MoTe2 [P21/m, no. 11], antimony substituting for tellurium (site 3 of 4), 1 in every 16 substituted | r²SCAN (remark: doubtful: it includes the strain energy of another functional's geometry) | substitutional energy 0.8 eV
ordered GeSe0.75S0.25, atomically thin sheet | PBE | E_vac − E_VBM 4.6 eV
WHfS2Se2 [P3m1] | rev-vdW-DF2 | unit cell dimension a 3.402 Å | c-axis length 12.63 Å
Cd3AgHg11Te15 [C2, no. 5] | r2SCAN+D3(BJ)-ATM | calculated ε(lowest unoccupied) − ε(highest occupied) 0.000 eV
ZnSiSb2 [R3m] | r2SCAN+SOC | average DOS within approximately ±0.4 eV of the Fermi level 0.190 states/eV per atom
SnGeSi6C8 [Cm, no. 8] | GFN1-xTB (tight binding) | reciprocal of the direction-averaged inverse hole effective mass 0.833 m₀ | Voigt–Reuss–Hill shear modulus 124.0 GPa | Young's modulus (Voigt–Reuss–Hill average) 307.0 GPa | maximum zone-centre phonon frequency ω_max of the modelled cell 821.2 cm-1 | ΔE_mix vs. R3m SnSi3C4 and R3m GeSi3C4 -9.244 meV/atom
ordered Ta0.5Nb0.5C [P4/mmm, no. 123], hafnium substituting for niobium, 1 in every 8 substituted | PBEsol | unit cell dimension a 3.149 Å | c-axis length 4.455 Å | avg. dopant–NN distance (6 neighbors) 2.240 Å | relative variation of the volume per atom 0.580 %
PtTe [R-3m], (11-20) surface, 5.9 Å film | WC | average DOS within approximately ±0.2 eV of the Fermi level 0.644 states/eV per atom